Within PBE, ordered K0.25Rb0.75Bi2 (P-4m2) is found to have a volume per atom of 38.6 Å^3/atom.
Within PET-MAD-S 1.6 (machine-learned potential), In10Sb3PAs6 (P1) is found to have a heat of formation of -0.32 eV atom⁻¹.